Computed values

[MACE-MPA-0 (machine-learned potential)] ZnIr2Sc3 (101) surface (P4/mmm), thickness t = 12.1 Å: surface energy = 1.76 J/m²
[mBEEF] NiAs-type niobium monosulfide (10-10) surface (P63/mmc), thickness t = 14.1 Å (remark: doubtful: it includes the strain energy of another functional's geometry): surface energy = 0.66 J/m²
[PET-OMat-S (machine-learned potential)] AlIn3N3P (010) surface (Cm), thickness t = 10.7 Å: surface energy = 0.94 J/m²
[DFT-PBEsol] PdSrSi3 (100) surface (I4mm), thickness t = 6.4 Å: surface energy = 1.03 J/m²
[BLYP+D3] Cd3S2Se (010) surface (Cc), thickness t = 3.6 Å (remark: doubtful: it includes the strain energy of another functional's geometry): surface energy = 0.51 J/m²
[r²SCAN+rVV10] disilicon carbide (100) surface (I-4m2), thickness t = 6.5 Å: surface energy = 1.80 J/m²
[DFT (LDA)] MgZn2Te3 (Cc), (010) surface, 13.2 Å film (remark: doubtful: it includes the strain energy of another functional's geometry): surface energy = 0.41 J/m²
[EAM (force field)] L21 AlCo2Ta (110) surface, thickness t = 6.2 Å: surface energy = 1.61 J/m²
[DFT-r2SCAN] Rh3NiGa2 (P-3m1), (11-20) surface, 6.3 Å film: surface energy = 1.86 J/m²
[DFT-r2SCAN] CdHg4S2Se3 (I-4m2), (100) surface, 8.5 Å film: surface energy = 0.22 J/m²
[DFT (LDA)] CuSr2 (110) surface (I4/mmm), thickness t = 8.0 Å (remark: doubtful: it includes the strain energy of another functional's geometry): surface energy = 0.52 J/m²
[PBEsol+D3(BJ)] BaAg2GeS4 (I222), (010) surface, 10.3 Å film (remark: doubtful: it includes the strain energy of another functional's geometry): surface energy = 0.68 J/m²
[DFT-HSE06] Fe5Mn2 (010) surface (P-1), thickness t = 10.6 Å (remark: doubtful: it includes the strain energy of another functional's geometry): surface energy = 1.74 J/m²
[r²SCAN+SOC] Zn3Mg2Se4Te (11-20) surface (R3m), thickness t = 8.2 Å (remark: doubtful: it includes the strain energy of another functional's geometry): surface energy = 0.35 J/m²
[DFT-r2SCAN] Al4Co2Ru3Nb (110) surface (P4mm), thickness t = 6.4 Å (remark: doubtful: the cells may be in different spin or electronic states, so their differences needn't come from the stated change): surface energy = 2.27 J/m²
[DFT (LDA)] PbSrSe2 (110) surface (P4/mmm), thickness t = 18.4 Å (remark: doubtful: it includes the strain energy of another functional's geometry): surface energy = 0.27 J/m²